When hydrogen loss from adsorbed CH3CH2I (CH3CH2I* → CH2CH2I* + H*) on the Rh(111) slab carrying 1.9 preadsorbed C5H4Me groups per nm² (surface cell area 1.57 nm²) is calculated with optB88-vdW//rev-vdW-DF2 (remark: the same calculation in rev-vdW-DF2 missed its lab check on clean surfaces' barriers; only an estimate, as no saddle converged; a reactant or product has no intact minimum; further bonds break past the saddle), the activation barrier relative to the adsorbed reactant is 1.06 eV. When the vacancy-S pair (V_Zn–S_O) in B4 OZn (charge +1, spin 1/2, about C1 symmetry, nucleus: S with 1 O at 1.63 Å and 2 Zn at 2.42 to 2.69 Å, part of the defect and with the most spin) is calculated with hybrid DFT (HSE06), the e²Qq/h of ³³S is 45.3 MHz, the electric field gradient asymmetry parameter is 0.75, the net unpaired spin inside the atomic Voronoi polyhedron is 0.465 electrons, the integrated s spin density inside the atomic PAW sphere is 0.026 electrons, the PAW-sphere p spin population of the atom is 0.300 electrons and the d-orbital spin population in the atom's PAW sphere is 0.004 electrons. We ran DD-RSH-CAM on a Li atom occupying an Al lattice site (Li_Al) in ordered AlSb0.75As0.25 [P-43m] (alloy with an ordered atomic arrangement) and found that its nearest-neighbour distance d_NN of Li (neighbour: As), charge 0 is 2.39 Å, its off-center displacement of Li (charge state 0) is 0.28 Å, its nearest-neighbour distance d_NN of Li (neighbour: As), charge -1 is 2.43 Å, its off-center displacement of Li (charge state -1) is 0.23 Å, its nearest-neighbour distance d_NN of Li (neighbour: As), charge -2 is 2.47 Å and its off-center displacement of Li (charge state -2) is 0.14 Å. When Be diffusion via vacancies in MoP (molybdenum phosphide) [P-6m2] (occupying the P lattice site, associated with a missing P atom) is calculated with DFT (r2SCAN), the Bader charge of Be in the lowest-energy configuration is 1.14 e, the magnetic moment of the beryllium atom in the minimum-energy configuration is 0 μ_B, the ground-state relaxation volume is -8.7 Å3, the shortest Be-Mo distance in the lowest-energy state is 2.46 Å and the shortest Be-P distance in the lowest-energy state is 3.14 Å. When the Si-N pair (Si_Al–N_O) in α-Al2O3 (charge -1, spin 1/2, about C1 symmetry, nucleus: Al with 5 O at 1.87 to 2.01 Å and 1 N at 1.92 Å, 3.25 Å from the atom with the most spin) is calculated with PBEsol on HSE06 geometries (remark: this charge is never the stable one), the quadrupole coupling constant C_Q(²⁷Al) is -6.97 MHz and the net unpaired spin inside the atomic Voronoi polyhedron is 0.006 electrons. We ran HSE06 on r²SCAN geometries on an O atom (bonded to 2 In and 2 Ga at 1.89 to 2.29 Å) (the lower in coupling of 2 such) in In-Ga-O in the amorphous phase (In:Ga at. ratio 1:1) (sample 8, generated by quenching, no defect introduced) (remark: such values missed their lab check; a learned potential made the glass) and found that its nuclear quadrupole coupling constant C_Q of ¹⁷O is -2.46 MHz. When the reaction 1/2 Br2(g) → Br(surface) on InP (110) surface, bare before adsorption, with 16.3 × 10¹⁴ Br atoms/cm² adsorbed (1.47 nm² surface cell) is calculated with (RPA+rSE)@PBEsol//r²SCAN+rVV10 (remark: r2SCAN+rVV10 missed its lab check on metals; a lower structure may exist; a rebuilt layer, which a real surface needn't reach), the mean differential reaction energy over the range from zero to this coverage is -1.27 eV. When an O atom (bonded to 3 In and 1 Zn at 1.98 to 2.19 Å) in In-Zn-O in the amorphous phase (In:Zn at. ratio 2:1) (sample 6, generated by quenching, no defect introduced) is calculated with HSE06 on r²SCAN geometries (remark: such values missed their lab check; a learned potential made the glass), the nuclear quadrupole coupling constant C_Q of ¹⁷O is 3.83 MHz.